PBEsol run on α-cristobalite SiO2(101) with a single-silanol density of 4.9 nm⁻², band of the bend of OH bonded to Si (mixed with the Si-O stretch of OH bonded to Si; motion of the slab's own bonds; 3 modes per cell) at the reacting site after the step O-SiMe3* + HfCl4 → O-HfCl3* + SiMe3Cl (earlier: SiMe3(NMe2) binds at O-H and loses NMe2 as HNMe2), 1.6 nm² cell (remark: not checked against measurements; the product may have lower forms; less sure, as it couples to atoms that were held) finished: IR intensity per cell with the field normal to the surface = 110 km/mol
r2SCAN+rVV10 run on bare (0001) facet of β-phase Si3N4, band of the N-C stretch of CH2 bonded to C and N (mixed with the rock of CH3 bonded to C; the 2nd highest in wavenumber of 4 such; one mode per cell) at the reacting site after the step Hf(NEtMe)4 → Hf(NEtMe)3* + NEtMe*, 1.5 nm² cell (remark: not checked against measurements; the product may have lower forms) finished: IR intensity per cell with the field normal to the surface = 0.1 km/mol
r2SCAN+rVV10 run on otherwise H-covered Si(111), band of the bend of SiH bonded to two Cl and Si (2 modes per cell) at the reacting site after the step SiHCl3(g) → SiHCl2* + Cl* (at two neighbouring top atoms (bare Si and bare Si)), 1.2 nm² cell (remark: not checked against measurements; the product may have lower forms) finished: IR intensity per cell with the field normal to the surface = 58 km/mol